We ran PBEsol, harmonic on Ba1 Ge2 La1 Pd4 Si2 (P4/mmm) and found that its lowest optical phonon at Γ (negative if imaginary) by PBEsol is 70 cm⁻¹, its highest phonon at Γ without the LO shift by PBEsol is 365 cm⁻¹, its lowest phonon among the waves that double the cell (negative if imaginary) by PBEsol is 21 cm⁻¹, its most imaginary phonon (negative, or 0 if there is none) by PBEsol is 0 cm⁻¹, its top of the phonon spectrum by PBEsol is 365 cm⁻¹ and its mean phonon frequency by PBEsol is 146 cm⁻¹.
When Ir1 W1 (P2/m) is calculated with PBEsol, harmonic, the lowest optical phonon at Γ (negative if imaginary) by PBEsol is 41 cm⁻¹, the highest phonon at Γ without the LO shift by PBEsol is 228 cm⁻¹, the lowest phonon among the waves that double the cell (negative if imaginary) by PBEsol is 23 cm⁻¹, the most imaginary phonon (negative, or 0 if there is none) by PBEsol is 0 cm⁻¹, the top of the phonon spectrum by PBEsol is 229 cm⁻¹ and the mean phonon frequency by PBEsol is 150 cm⁻¹.